According to r2SCAN on HSE06 geometries, the fluorine-fluorine pair (F(O)–F(O)) in m-HfO2 (charge -1, spin 1/2, on the O site with 3 Hf at a mean 2.08 Å and the O site with 3 Hf at a mean 2.08 Å, about C1 symmetry, nucleus: Hf with 7 O at 2.07 to 2.24 Å, 3.34 Å from the atom with the most spin) (remark: hardly checked against measurements for such a metal; the orbital term is left out, and may be large; the isotropic part lacks core polarization) has an A_iso(¹⁷⁷Hf) of 12.2 MHz and a dipolar ¹⁷⁷Hf hyperfine coupling constant T (A∥ = a_iso + 2T) of 1.53 MHz.